First-principles data

## INT2 for In–O bond cleavage in InCl2(H2O)-OIn(OH)2(H2O) (In2O3 cluster model) by aqueous HF2⁻, 3 further explicit waters, etchant at 1 mol/L, a path on which the metal first binds the new group; at this point: with the bond whole and a new group other than water on the metal
ωB97M-V/SMD//B3LYP-D4 results
bond order (Wiberg) of the In–O linkage to the departing fragment: 0.33
net atomic charge of the indium centre from intrinsic atomic orbitals: 1.35 e
IAO charge q(O) of the leaving atom: -0.90 e

## third transition state in the aqueous cleavage of the In-O bond of InF2(H2O)-OIn(OH)2(H2O) (a cluster model of In2O3) by H2O2, with the O-O bond of H2O2 kept intact, 3 further explicit waters, etchant at 1 mol/L, a path on which the metal first binds the new group; at this point: In-O breaks
ωB97M-V/SMD//B3LYP-D4 results
remark: a structure keeps a stray imaginary mode
bond order (Wiberg) of the In–O linkage to the departing fragment: 0.06
net atomic charge of the indium centre from intrinsic atomic orbitals: 1.63 e
IAO charge q(O) of the leaving atom: -0.90 e